DFT results

compound; symmetry; theory; result; expt.
delta-aluminum oxide hydroxide; Pmn2_1; PBE+D3; D_calc 3.50 g cm⁻³; density = 3.533 g/cm³ (δ)
Li1 Sc4 Sn3; P-6c2; DFT-PBE; enthalpy of formation -0.58 eV/atom; -